Calculated properties

PtSi15C16 [Cm], (001) face by r2SCAN => surface energy 2.27 J/m²
TiCu3Zn [Cmcm] by r2SCAN+rVV10 => ΔHf -0.13 eV atom⁻¹
Te2O5 [P2_1] by DD-r2SCANH with spin-orbit coupling => minimum direct energy gap less the fundamental gap with the dielectric-dependent hybrid DD-r²SCANH 0.26 eV
Ca2InAsN4 [Pmn2_1] by a calculation of effective masses (r2SCAN on HSE06's structure, without spin-orbit coupling) => energy separation between the CBM and the opposite-spin conduction band edge 0.00 eV, vertical energy gap from the conduction band edge to the next band up 1.79 eV, smallest energy separation to the next band among states near the valence band maximum 0.00 eV, minimum eigenvalue of the hole effective-mass tensor 2.25 m₀, mh* along the heaviest direction 8.92 m₀, magnitude of the exchange splitting of the valence band edge 0.00 eV